Computed values

BaCu6Sn2 in P4/mmm, #123 by r2SCAN meta-GGA => states at the Fermi level per eV per atom of its element (Ba 5d) 0.46, states at the Fermi level per eV per atom of its element (Cu 3d) 0.10, states at the Fermi level per eV per atom of its element (Sn 5s) 0.054, states at the Fermi level per eV per atom of its element (Sn 5p) 0.52
Ag3Au3Zn2 in Cmcm, #63 by r2SCAN meta-GGA => states at Fermi level with spin-orbit coupling 0.31 per eV per atom